Simulation summary

rev-vdW-DF2 predicts that SiI2 adsorbed on Mo(111) (remark: this method missed its lab check on binding energies) has an adsorption free energy in the harmonic approximation at 200 °C and 10 Pa of -2.73 eV, an adsorption free energy in the harmonic approximation at 300 °C and 10 Pa of -2.47 eV and an adsorption free energy in the harmonic approximation at 400 °C and 10 Pa of -2.21 eV.
r2SCAN+rVV10//rev-vdW-DF2 gives the BHBr2/W(110) adsorption system (remark: the same calculation in rev-vdW-DF2 missed its lab check on binding energies; some starts fell apart, so it may be short-lived) an adsorption free energy in the harmonic approximation at 200 °C and 10 Pa of -1.86 eV, an adsorption free energy in the harmonic approximation at 300 °C and 10 Pa of -1.59 eV and an adsorption free energy in the harmonic approximation at 400 °C and 10 Pa of -1.33 eV.
rev-vdW-DF2 predicts that N2 adsorbed on N/Ti-terminated TiN(100) (remark: this method missed its lab check on binding energies) has an adsorption free energy in the harmonic approximation at 200 °C and 10 Pa of 0.59 eV, an adsorption free energy in the harmonic approximation at 300 °C and 10 Pa of 0.80 eV and an adsorption free energy in the harmonic approximation at 400 °C and 10 Pa of 1.01 eV.
r2SCAN+rVV10//rev-vdW-DF2 predicts that AlClF2 on the Al/Co-terminated (110) surface of CoAl (remark: the same calculation in rev-vdW-DF2 missed its lab check on binding energies; the slab's lower magnetic state isn't used) has an adsorption free energy in the harmonic approximation at 200 °C and 10 Pa of -0.97 eV, an adsorption free energy in the harmonic approximation at 300 °C and 10 Pa of -0.71 eV and an adsorption free energy in the harmonic approximation at 400 °C and 10 Pa of -0.45 eV.
r2SCAN+rVV10//rev-vdW-DF2 predicts that the C2H2–NiSi(010) adsorption system (nickel/silicon surface termination, Miller indices in the b < a < c setting) (remark: the same calculation in rev-vdW-DF2 missed its lab check on binding energies) has an adsorption free energy in the harmonic approximation at 200 °C and 10 Pa of -1.83 eV, an adsorption free energy in the harmonic approximation at 300 °C and 10 Pa of -1.57 eV and an adsorption free energy in the harmonic approximation at 400 °C and 10 Pa of -1.31 eV.
r2SCAN+rVV10//rev-vdW-DF2 predicts that Ir(MeCp)(cod) adsorbed on Ir(111) (cod: 1,5-cyclooctadiene) (remark: the same calculation in rev-vdW-DF2 missed its lab check on binding energies) has an adsorption free energy in the harmonic approximation at 200 °C and 10 Pa of -0.31 eV, an adsorption free energy in the harmonic approximation at 300 °C and 10 Pa of -0.02 eV and an adsorption free energy in the harmonic approximation at 400 °C and 10 Pa of 0.27 eV.
r2SCAN+rVV10//rev-vdW-DF2 gives Al(N(CH3)2)Cl2* on Al/Sc-terminated Al3Sc(111) (remark: the same calculation in rev-vdW-DF2 missed its lab check on binding energies) an adsorption free energy in the harmonic approximation at 200 °C and 10 Pa of -0.71 eV, an adsorption free energy in the harmonic approximation at 300 °C and 10 Pa of -0.43 eV and an adsorption free energy in the harmonic approximation at 400 °C and 10 Pa of -0.15 eV.
rev-vdW-DF2 gives CH4 on the Co/Si-terminated (100) surface of CoSi (remark: this method missed its lab check on binding energies) an adsorption free energy in the harmonic approximation at 200 °C and 10 Pa of 0.68 eV, an adsorption free energy in the harmonic approximation at 300 °C and 10 Pa of 0.85 eV and an adsorption free energy in the harmonic approximation at 400 °C and 10 Pa of 1.03 eV.
optB88-vdW//rev-vdW-DF2 predicts that SiF3I adsorbed on Si-terminated t-WSi2(112) (remark: the same calculation in rev-vdW-DF2 missed its lab check on binding energies) has an adsorption free energy in the harmonic approximation at 200 °C and 10 Pa of 0.76 eV, an adsorption free energy in the harmonic approximation at 300 °C and 10 Pa of 1.00 eV and an adsorption free energy in the harmonic approximation at 400 °C and 10 Pa of 1.24 eV.
r2SCAN+rVV10//rev-vdW-DF2 predicts that atomic Cl adsorbed on Sc/Si-terminated ScSi(010) (axes c < a < b) (remark: the same calculation in rev-vdW-DF2 missed its lab check on binding energies; the program warned about an electronic state) has an adsorption free energy in the harmonic approximation at 200 °C and 10 Pa of -3.98 eV, an adsorption free energy in the harmonic approximation at 300 °C and 10 Pa of -3.78 eV and an adsorption free energy in the harmonic approximation at 400 °C and 10 Pa of -3.57 eV.
RPBE//rev-vdW-DF2 predicts that the CHCCCH/Ru(10-15) adsorption system (remark: the same calculation in rev-vdW-DF2 missed its lab check on binding energies) has an adsorption free energy in the harmonic approximation at 200 °C and 10 Pa of -2.34 eV, an adsorption free energy in the harmonic approximation at 300 °C and 10 Pa of -2.05 eV and an adsorption free energy in the harmonic approximation at 400 °C and 10 Pa of -1.77 eV.
r2SCAN+rVV10//rev-vdW-DF2 predicts that HCN adsorbed on Si-terminated NbSi2(10-12) (remark: the same calculation in rev-vdW-DF2 missed its lab check on binding energies) has an adsorption free energy in the harmonic approximation at 200 °C and 10 Pa of -1.00 eV, an adsorption free energy in the harmonic approximation at 300 °C and 10 Pa of -0.73 eV and an adsorption free energy in the harmonic approximation at 400 °C and 10 Pa of -0.46 eV.
rev-vdW-DF2 predicts that AlH2(iPr-amd) adsorbed on Co(0001) (iPr-amd: N,N'-diisopropylacetamidinate) (remark: this method missed its lab check on binding energies) has an adsorption free energy in the harmonic approximation at 200 °C and 10 Pa of -0.60 eV, an adsorption free energy in the harmonic approximation at 300 °C and 10 Pa of -0.28 eV and an adsorption free energy in the harmonic approximation at 400 °C and 10 Pa of 0.03 eV.
RPBE//rev-vdW-DF2 predicts that Al(C2H5)F2 on the Al/Ir-terminated (110) surface of IrAl (remark: the same calculation in rev-vdW-DF2 missed its lab check on binding energies) has an adsorption free energy in the harmonic approximation at 200 °C and 10 Pa of 0.13 eV, an adsorption free energy in the harmonic approximation at 300 °C and 10 Pa of 0.42 eV and an adsorption free energy in the harmonic approximation at 400 °C and 10 Pa of 0.70 eV.
optB88-vdW//rev-vdW-DF2 predicts that TaCl4 adspecies on the Si termination of TaSi2(10-12) (remark: the same calculation in rev-vdW-DF2 missed its lab check on binding energies; some starts fell apart, so it may be short-lived) has an adsorption free energy in the harmonic approximation at 200 °C and 10 Pa of -0.94 eV, an adsorption free energy in the harmonic approximation at 300 °C and 10 Pa of -0.64 eV and an adsorption free energy in the harmonic approximation at 400 °C and 10 Pa of -0.36 eV.
r2SCAN+rVV10//rev-vdW-DF2 predicts that Al(N(CH3)2)2Cp adsorbed on Al-terminated Al3Ta(110) (remark: the same calculation in rev-vdW-DF2 missed its lab check on binding energies) has an adsorption free energy in the harmonic approximation at 200 °C and 10 Pa of -1.52 eV, an adsorption free energy in the harmonic approximation at 300 °C and 10 Pa of -1.17 eV and an adsorption free energy in the harmonic approximation at 400 °C and 10 Pa of -0.83 eV.
rev-vdW-DF2 predicts that Pt(111) with adsorbed cyclo-C(CH2)CHCHCHCH (remark: this method missed its lab check on binding energies) has an adsorption free energy in the harmonic approximation at 200 °C and 10 Pa of -1.90 eV, an adsorption free energy in the harmonic approximation at 300 °C and 10 Pa of -1.60 eV and an adsorption free energy in the harmonic approximation at 400 °C and 10 Pa of -1.31 eV.
optB88-vdW//rev-vdW-DF2 predicts that chlorine adatom on the (100) face of HfN with both hafnium and nitrogen in the terminating layer (remark: the same calculation in rev-vdW-DF2 missed its lab check on binding energies; the program warned about an electronic state) has an adsorption free energy in the harmonic approximation at 200 °C and 10 Pa of -3.87 eV, an adsorption free energy in the harmonic approximation at 300 °C and 10 Pa of -3.67 eV and an adsorption free energy in the harmonic approximation at 400 °C and 10 Pa of -3.47 eV.
rev-vdW-DF2 gives adsorbed H2O on the Si-terminated (011) surface of MnP-type RhSi (axis convention b < a < c) (remark: this method missed its lab check on binding energies) an adsorption free energy in the harmonic approximation at 200 °C and 10 Pa of 0.45 eV, an adsorption free energy in the harmonic approximation at 300 °C and 10 Pa of 0.67 eV and an adsorption free energy in the harmonic approximation at 400 °C and 10 Pa of 0.89 eV.
rev-vdW-DF2 gives CH3CHCH2 on the Co/Si-terminated (110) surface of CoSi2 (remark: this method missed its lab check on binding energies) an adsorption free energy in the harmonic approximation at 200 °C and 10 Pa of 0.00 eV, an adsorption free energy in the harmonic approximation at 300 °C and 10 Pa of 0.27 eV and an adsorption free energy in the harmonic approximation at 400 °C and 10 Pa of 0.55 eV.
rev-vdW-DF2 gives N(CH3)3 adspecies on the Al termination of RuAl(100) (remark: this method missed its lab check on binding energies) an adsorption free energy in the harmonic approximation at 200 °C and 10 Pa of 0.30 eV, an adsorption free energy in the harmonic approximation at 300 °C and 10 Pa of 0.55 eV and an adsorption free energy in the harmonic approximation at 400 °C and 10 Pa of 0.80 eV.
RPBE//rev-vdW-DF2 gives the cyclic fragment cyclo[CH(SiH3)CHCHCHCH] on the Si-terminated PtSi(011) slab (cell axes b < a < c) (remark: the same calculation in rev-vdW-DF2 missed its lab check on binding energies) an adsorption free energy in the harmonic approximation at 200 °C and 10 Pa of 0.49 eV, an adsorption free energy in the harmonic approximation at 300 °C and 10 Pa of 0.78 eV and an adsorption free energy in the harmonic approximation at 400 °C and 10 Pa of 1.06 eV.
rev-vdW-DF2 gives Si2H6 adsorbed on Mo/Si-terminated tetragonal MoSi2(110) (remark: this method missed its lab check on binding energies; an adsorbate has partly split) an adsorption free energy in the harmonic approximation at 200 °C and 10 Pa of -0.89 eV, an adsorption free energy in the harmonic approximation at 300 °C and 10 Pa of -0.63 eV and an adsorption free energy in the harmonic approximation at 400 °C and 10 Pa of -0.36 eV.
optB88-vdW//rev-vdW-DF2 gives an AlFI2 adsorbate on γ-phase TiAl(110) with Al termination (remark: the same calculation in rev-vdW-DF2 missed its lab check on binding energies; some starts fell apart, so it may be short-lived) an adsorption free energy in the harmonic approximation at 200 °C and 10 Pa of -0.97 eV, an adsorption free energy in the harmonic approximation at 300 °C and 10 Pa of -0.69 eV and an adsorption free energy in the harmonic approximation at 400 °C and 10 Pa of -0.42 eV.
r2SCAN+rVV10//rev-vdW-DF2 predicts that SiF4 adsorbed on Si-terminated IrSi(011) (axes b < a < c) (remark: the same calculation in rev-vdW-DF2 missed its lab check on binding energies) has an adsorption free energy in the harmonic approximation at 200 °C and 10 Pa of 0.74 eV, an adsorption free energy in the harmonic approximation at 300 °C and 10 Pa of 0.95 eV and an adsorption free energy in the harmonic approximation at 400 °C and 10 Pa of 1.16 eV.
RPBE//rev-vdW-DF2 gives CH3Cl* on the N-terminated ε-TaN(10-11) surface (remark: the same calculation in rev-vdW-DF2 missed its lab check on binding energies) an adsorption free energy in the harmonic approximation at 200 °C and 10 Pa of 0.66 eV, an adsorption free energy in the harmonic approximation at 300 °C and 10 Pa of 0.88 eV and an adsorption free energy in the harmonic approximation at 400 °C and 10 Pa of 1.10 eV.
rev-vdW-DF2 predicts that MoO2Cl adspecies on the Si termination of Mo3Si(110) (remark: this method missed its lab check on binding energies) has an adsorption free energy in the harmonic approximation at 200 °C and 10 Pa of -2.82 eV, an adsorption free energy in the harmonic approximation at 300 °C and 10 Pa of -2.52 eV and an adsorption free energy in the harmonic approximation at 400 °C and 10 Pa of -2.22 eV.
r2SCAN+rVV10//rev-vdW-DF2 predicts that C2H6 adsorbed on Mo/N-terminated β-Mo2N(001) (remark: the same calculation in rev-vdW-DF2 missed its lab check on binding energies) has an adsorption free energy in the harmonic approximation at 200 °C and 10 Pa of 0.59 eV, an adsorption free energy in the harmonic approximation at 300 °C and 10 Pa of 0.79 eV and an adsorption free energy in the harmonic approximation at 400 °C and 10 Pa of 1.00 eV.
optB88-vdW//rev-vdW-DF2 predicts that SiH4 on the Si-terminated C49-TiSi2(021) surface (a < c < b) (remark: the same calculation in rev-vdW-DF2 missed its lab check on binding energies) has an adsorption free energy in the harmonic approximation at 200 °C and 10 Pa of 0.85 eV, an adsorption free energy in the harmonic approximation at 300 °C and 10 Pa of 1.06 eV and an adsorption free energy in the harmonic approximation at 400 °C and 10 Pa of 1.27 eV.
r2SCAN+rVV10//rev-vdW-DF2 predicts that AlClF2 adspecies on the Al termination of Al3Ti(110) (remark: the same calculation in rev-vdW-DF2 missed its lab check on binding energies) has an adsorption free energy in the harmonic approximation at 200 °C and 10 Pa of -1.11 eV, an adsorption free energy in the harmonic approximation at 300 °C and 10 Pa of -0.85 eV and an adsorption free energy in the harmonic approximation at 400 °C and 10 Pa of -0.59 eV.
rev-vdW-DF2 predicts that CH3 adsorbed on Si-terminated ZrSi2(021) (axes c < a < b) (remark: this method missed its lab check on binding energies) has an adsorption free energy in the harmonic approximation at 200 °C and 10 Pa of -1.56 eV, an adsorption free energy in the harmonic approximation at 300 °C and 10 Pa of -1.32 eV and an adsorption free energy in the harmonic approximation at 400 °C and 10 Pa of -1.08 eV.
r2SCAN+rVV10//rev-vdW-DF2 gives Si2Cl6 adsorbed on Si-terminated NiSi2(111) (remark: the same calculation in rev-vdW-DF2 missed its lab check on binding energies) an adsorption free energy in the harmonic approximation at 200 °C and 10 Pa of 0.80 eV, an adsorption free energy in the harmonic approximation at 300 °C and 10 Pa of 1.06 eV and an adsorption free energy in the harmonic approximation at 400 °C and 10 Pa of 1.32 eV.